Compound; Symmetry; Case; Method; Remark; Result
adsorbed Bi monomer on Si(100)-(2×1) with one Cl at each end of every surface dimer; -; -; rev-vdW-DF2; "the same calculation in r2SCAN+rVV10 missed its lab check on barriers; the adatom is metastable, as it's lower once it enters or rearranges the surface"; "Ea for hopping along the fast-diffusion direction 0.032 eV; adatom migration barrier for hopping in the second most favorable direction 0.050 eV"
monoclinic HfO2; P21/c; Pb on Hf's site, charge +1, spin 1/2, about C1 symmetry, nucleus: O with 2 Hf at 2.14 to 2.17 Å and 1 Pb at 2.35 Å, with the most spin; PBEsol on HSE06 geometries; -; "¹⁷O isotropic hyperfine coupling constant -15.0 MHz; A_dip(¹⁷O) (A∥ = A_iso + 2A_dip) -61.3 MHz; e²qQ/h for ¹⁷O -5.61 MHz; Voronoi spin population of the atom 0.427 electrons"
reaction of SiH(SiH3)(OH)-SiH3 with H2O2/HCl in water (Si-Si bond oxidation, silicon cluster model); -; 3 additional explicit water molecules, 1 M preassociated etchant, stepwise oxidation; LC-ωPBE-D3(BJ)/SMD//B3LYP-D4; this method missed its lab check; "free energy of the pre-reaction complex with respect to the isolated reactants at 25 °C 12.4 kJ/mol; relative Gibbs free energy of TS1 (Si-O bond forming and 2 H transfers, 25 °C, separated reactants set to zero) 46.7 kJ/mol; ΔG(INT) vs. separated reactants (adduct, 25 °C) 38.9 kJ/mol; Gibbs energy of the second transition state relative to the separated reactants (2 Si-O bonds form, Si-Si breaks, O-O breaks and H transfer, 25 °C) 116.6 kJ/mol; product-complex free energy at 25 °C, referenced to the free reactants -511.8 kJ/mol"
gas-phase ion-pair formation e⁻ + RhCp(vtms)(CO) → RhCp(vtms)⁻ (rearranged) + CO⁺ + e⁻; -; vtms: vinyltrimethylsilane; PBE0-D3(BJ)//ωB97X-D3(BJ); not checked against measurements; thermodynamic energy threshold E_thr at 0 K 14.84 eV
interstitial H near the interface of SiO2 on Si0.75Ge0.25(001) strained to Si; -; 1.0 Å from interface 2 in a-SiO2, bonded to 1 O for q = +1 and to 1 Si for q = -1; DFT-HSE06; "one site in one model; a metastable level; its rebonding leaves an atom further out short of a bond; this method missed its lab check"; "E(+1/0) − EV, with EV of Si0.75Ge0.25 0.68 eV; thermodynamic transition level (+1/0), energy below the conduction band edge of Si0.75Ge0.25 0.23 eV; Fermi level above the amorphous SiO2 VBM at which charge states +1 and 0 have equal formation energy 5.00 eV; (+1/0) charge transition level below the CBM of amorphous SiO2 2.47 eV; E(0/-1) − EV, with EV of Si0.75Ge0.25 0.65 eV; thermodynamic transition level (0/-1), energy below the conduction band edge of Si0.75Ge0.25 0.26 eV"
diffusion of the pair of substitutional Si and a vacancy on Cu sites along the (211) twin boundary in θ-CuAl2; -; -; DFT-PBEsol; not checked against measurements; energy change on moving the defect from bulk CuAl2 to the boundary (negative if energetically favourable) -0.51 eV
amorphous In-Ga oxide (In:Ga = 1:1); -; nearest metal to an H on metal at an O vacancy holding two H (charge +2); r2SCAN ΔSCF; "not checked against measurements; a learned potential made the glass; without the cell's charged background, about 0.2 eV higher per unit of positive charge; some sites aren't minima in HSE06"; "Ga 2p ⟨ΔEb⟩ over 7 Ga sites (zero at the mean Ga binding energy of the film without defects) 0.32 eV; Ga 2p XPS binding-energy shift from the element's average in the defect-free film (lowest of 7 sites occupied by Ga) 0.14 eV; Ga 2p BE shift vs. the defect-free film's Ga mean (highest of 7 sites occupied by Ga) 0.78 eV"
gaseous InF3(OMe2); -; name: (dimethyl ether)trifluoroindium; binary-encounter-Bethe (BEB) theory on G0W0 levels//ωB97X-D3(BJ); not checked against measurements; electron energy at the ionization cross section maximum 101 eV